Simulation summary

Ge2SiC (P3m1), (11-20) surface, 5.3 Å film by PBEsol -> DOS within ~0.2 eV of EF 0.632 states/eV per atom
Ge2PbSn (Pmn21), (100) surface, thickness t = 8.8 Å by LDA (remark: doubtful) -> DOS within ~0.2 eV of EF 0.136 states/eV per atom
Hg2STe (R3m) by PBE+D3 -> DOS within ~0.2 eV of EF 0.068 states/eV per atom
AlInNSb (P3m1) by r²SCAN+SOC -> DOS within ~0.2 eV of EF 0.181 states/eV per atom
tetragonal tungsten disilicide, (101) surface, thickness t = 14.9 Å by PBE -> DOS within ~0.2 eV of EF 0.377 states/eV per atom
rock salt indium nitride, (001) surface, thickness t = 11.6 Å by PBE -> DOS within ~0.2 eV of EF 0.063 states/eV per atom
Al3CoRu2 (Cmmm) by PBE -> DOS within ~0.2 eV of EF 0.736 states/eV per atom
FeMn (P4/mmm), (101) surface, thickness t = 9.9 Å by PBEsol (remark: doubtful) -> DOS within ~0.2 eV of EF 1.696 states/eV per atom
HfNbW2C3 (R3m), (11-20) surface, 4.7 Å film by r2SCAN -> DOS within ~0.2 eV of EF 0.510 states/eV per atom
CoAg (R-3m), (10-10) surface, 5.5 Å film by LDA -> DOS within ~0.2 eV of EF 1.338 states/eV per atom, spin polarization near the Fermi level -75.47 %, highest spin moment of any atom 1.831 Bohr magnetons
diniobium carbide, (10-10)-oriented film, ~8 Å thick, outermost Nb replaced by Ta by r2SCAN -> DOS within ~0.2 eV of EF 0.820 states/eV per atom
TaSnS3Se (Pm), sheet, 1 layer by LDA+SOC -> DOS within ~0.2 eV of EF 0.403 states/eV per atom
BiLaSr (I4/mmm), (100) surface, thickness t = 7.3 Å by PBE -> DOS within ~0.2 eV of EF 1.171 states/eV per atom
Mo6W (C2/m) by RPBE -> DOS within ~0.2 eV of EF 0.609 states/eV per atom
NiPd (R-3m), (11-20) surface, thickness t = 4.0 Å by PBE -> DOS within ~0.2 eV of EF 1.852 states/eV per atom, spin polarization near the Fermi level -76.78 %, highest spin moment of any atom 0.949 Bohr magnetons
Mo, (110) film, about 9 Å thick, with Ta for the outermost Mo by revPBE -> DOS within ~0.2 eV of EF 0.680 states/eV per atom